r2SCAN+rVV10 gives a tetragonal P4mm PbTiO₃(001) slab between two Ru-terminated RuAl(001) contacts held at the same potential (16 cation planes, lower termination TiO₂, upper termination PbO, CsCl-structured RuAl electrodes epitaxially strained to the film, no intermixing, single domain, P away from the lower interface) (remark: not checked against measurements; the electrode is strained by up to 8.0%) an out-of-plane electric field E_z inside the film (negative if antiparallel to P) of -0.9 MV/cm.

RPBE on r2SCAN+rVV10 geometries predicts that a shorted capacitor of polar (Pca21) Hf0.5Zr0.5O2 (001) between Ta-ended TaN(111) electrodes (8 cation planes thick, ordered alloy, rock-salt TaN strained to fit the film, abrupt single-domain model, polarization counted from cubic fluorite, with 1/2 H added for each outermost cation at its top interface, polarized away from the top interface) (remark: not checked against measurements) has an out-of-plane electric field E_z inside the film (negative if antiparallel to P) of 5.0 MV/cm.

RPBE on r2SCAN+rVV10 geometries predicts that a tetragonal P4mm BaTiO₃(001) ferroelectric capacitor with Al(001) electrodes under short-circuit boundary conditions (16 cation planes thick, ending in TiO2 below and BaO above, fcc Al strained to fit the film, started as one domain, polarized toward the top interface, polarity named as it started) (remark: not checked against measurements; the film split into two opposed domains, so its polarization and field are only means; an electrode reconstructed; carriers spilled into the film in r2SCAN+rVV10, so barriers and fields reflect a pinned band edge, not the interface; rough, as the potential in the film isn't linear) has an out-of-plane electric field E_z inside the film (negative if antiparallel to P) of -1.3 MV/cm.

PBEsol on r2SCAN+rVV10 geometries predicts that the Rh(110)/ZrO₂(100)/Rh(110) heterostructure in short circuit with ZrO₂ in the P42/nmc phase (d = 8 cation planes, strain-clamped to the polar phase, pseudocubic (pc) setting, in-plane 4-fold axis along the polar phase's long axis, fcc Rh coherently strained to it, sharp single-domain model) (remark: not checked against measurements) has a magnitude of the out-of-plane electric field in the film of 0.0 MV/cm.

RPBE on r2SCAN+rVV10 geometries gives a P42/nmc-phase HfO₂(100) slab between two N-terminated TiN(111) contacts held at the same potential (8 cation monolayers, lattice of the polar phase, pc indices, fourfold axis in the plane, pointing along the polar phase's long axis, NaCl-structure TiN pseudomorphically strained to the film, abrupt interfaces, one domain) (remark: not checked against measurements; an electrode reconstructed) a magnitude of the out-of-plane electric field in the film of 0.3 MV/cm.

r2SCAN+rVV10 predicts that a shorted capacitor of polar (Pca21) Hf0.5Zr0.5O2 (001) between TiN(110) electrodes (8 cation planes thick, ordered alloy, rock-salt TiN strained to fit the film, abrupt single-domain model, polarization counted from cubic fluorite) (remark: not checked against measurements) has an out-of-plane electric field E_z inside the film (negative if antiparallel to P) of -7.9 MV/cm.

r2SCAN+rVV10 gives a shorted metal-ferroelectric-metal structure of Pca2_1 Hf₀.₅Zr₀.₅O₂(111) with Ru(0001) as top and bottom electrodes (film 6 cation planes thick, ordered alloying, hcp Ru at the film's in-plane lattice constant, sharp monodomain, cubic fluorite reference for P, Al monolayer substituting the top electrode's film-side first plane, polarization pointing from the bottom interface toward the top) (remark: not checked against measurements) an out-of-plane electric field E_z inside the film (negative if antiparallel to P) of -2.2 MV/cm.

PBEsol on r2SCAN+rVV10 geometries predicts that the short-circuited TiN(111)/wz-Al₀.₆₇Sc₀.₃₃N(0001)/TiN(111) heterostructure with each electrode terminated by its Ti plane (8 cation planes thick, ordered alloy with zigzag chains of the rarer cation, rock-salt TiN strained to fit the film, single domain, with 1/3 O added for each outermost cation at its top interface, polarized away from the top interface) (remark: not checked against measurements; the electrode is strained by up to 5.6%; an interface reacted; sensitive to spin; carriers spilled into the film in r2SCAN+rVV10, so barriers and fields reflect a pinned band edge, not the interface) has an out-of-plane electric field E_z inside the film (negative if antiparallel to P) of 10.6 MV/cm.